Computed values

With HSE06, we obtain for a (100) slab of Pt3Ni (~8 Å thick, outermost Ni replaced by W) (remark: doubtful: a missing or small moment may come from starting with too little spin, or none) a density of states within about 0.2 eV of the Fermi energy of 0.664 states/eV per atom.

Calculations on the (110) surface of WIr3Co2 (space group #12) (thickness t = 7.6 Å) with r²SCAN yield a density of states within about 0.2 eV of the Fermi energy of 0.970 states/eV per atom, an electron spin polarization in an energy window around E_F of -23.21 % and a highest spin moment of any atom of 2.164 μB.

Calculations on a (100) film of InGa3 (about 8 Å thick ({110} on the underlying tetragonal axes), with Sn for the outermost Ga) with r²SCAN yield a density of states within about 0.2 eV of the Fermi energy of 0.438 states/eV per atom.

With HSE12s, we obtain for a (0001) slab of Sc6Sn2O (thickness ≈ 10 Å, indices referred to the ordered cell, Y substituted for the outermost Sc) a density of states within about 0.2 eV of the Fermi energy of 0.814 states/eV per atom.

With HSE06, we obtain for the (11-20) surface of CaRuGa2 (space group #166) (thickness t = 4.2 Å) a density of states within about 0.2 eV of the Fermi energy of 0.547 states/eV per atom.

With r2SCAN+SOC, we obtain for the (001) surface of ScGe2 (space group #63) (thickness t = 5.7 Å) a density of states within about 0.2 eV of the Fermi energy of 0.518 states/eV per atom.

With vdW-DF2, we obtain for the (010) surface of PrRuSi2 (space group P21/m) (4.1 Å film) a density of states within about 0.2 eV of the Fermi energy of 1.885 states/eV per atom, an electron spin polarization in an energy window around E_F of 58.25 % and a highest spin moment of any atom of 2.164 μB.

With HSE06, we obtain for a (11-20) slab of RhPd (around 10 Å in thickness) a density of states within about 0.2 eV of the Fermi energy of 0.938 states/eV per atom.

With r²SCAN, we obtain for the (100) surface of Zr2AuAg (space group #139) (thickness t = 8.5 Å) (remark: doubtful) a density of states within about 0.2 eV of the Fermi energy of 1.227 states/eV per atom.

Calculations on BaIr2PdGa4 (space group R-3m) with r²SCAN yield a density of states within about 0.2 eV of the Fermi energy of 0.343 states/eV per atom.

Calculations on a 2D slab of Ta7Se12 (space group #12) (2-layer slab) with HISS yield a density of states within about 0.2 eV of the Fermi energy of 0.305 states/eV per atom.

With r2SCAN+rVV10, we obtain for the (10-10) surface of rhombohedral Ni3Se2 (space group #155) (thickness t = 10.3 Å) a density of states within about 0.2 eV of the Fermi energy of 0.611 states/eV per atom.

With HSEsol+SOC, we obtain for the (100) surface of La3B2N4 (space group Immm) (5.4 Å film) (remark: doubtful: the cells may differ in a second way, such as a distortion that only some of them made, so their differences needn't come from the stated change) a density of states within about 0.2 eV of the Fermi energy of 0.262 states/eV per atom.

With rev-vdW-DF2, we obtain for La2AlSi (space group #26) a density of states within about 0.2 eV of the Fermi energy of 1.026 states/eV per atom.

With HSE06, we obtain for a (001) film of Ti3Ni (about 8 Å thick, with Fe for the outermost Ni) a density of states within about 0.2 eV of the Fermi energy of 0.727 states/eV per atom.

With GGA-PBEsol, we obtain for the (100) surface of CoPtNi2 (space group I-4m2) (5.4 Å film) a density of states within about 0.2 eV of the Fermi energy of 1.486 states/eV per atom, an electron spin polarization in an energy window around E_F of -67.69 % and a highest spin moment of any atom of 2.022 μB.

With GGA-PBEsol, we obtain for the (001) surface of YCu4P2 (space group #136) (thickness t = 7.5 Å) a density of states within about 0.2 eV of the Fermi energy of 0.303 states/eV per atom.

With LDA, we obtain for the (010) surface of In2AlN2P (space group #44) (thickness t = 7.5 Å) a density of states within about 0.2 eV of the Fermi energy of 0.309 states/eV per atom.

With r2SCAN+rVV10, we obtain for the (11-20) surface of Ni3AuSn6 (space group #166) (thickness t = 8.5 Å) a density of states within about 0.2 eV of the Fermi energy of 0.418 states/eV per atom.

Calculations on a (100) slab of Sc5GeS5 (thickness t ≈ 11 Å (ordered-cell indices)) with LDA yield a density of states within about 0.2 eV of the Fermi energy of 0.344 states/eV per atom.

With N12, we obtain for the (100) surface of Ni4Cu3Al (space group #139) (thickness t = 5.4 Å) a density of states within about 0.2 eV of the Fermi energy of 0.836 states/eV per atom.

With AM05, we obtain for the (10-10) surface of La3Pt2In3 (space group P-62m) (6.7 Å film) (remark: doubtful) a density of states within about 0.2 eV of the Fermi energy of 0.754 states/eV per atom.

With HSE06, we obtain for Cu2Si (space group #189) a density of states within about 0.2 eV of the Fermi energy of 0.197 states/eV per atom.

With BLYP, we obtain for the (110) surface of IrNiSi (space group #216) (thickness t = 11.5 Å) a density of states within about 0.2 eV of the Fermi energy of 0.574 states/eV per atom.